First-principles data

With r²SCAN, we obtain for Ru solute at the Σ5(310)[001] STGB in bcc W (0.79 nm² per solute atom) (remark: not checked against measurements) a solute segregation energy at the fracture surface, lowest-energy site of both surfaces, relative to a substitutional site in bulk W (negative means attraction to the surface) of -1.74 eV.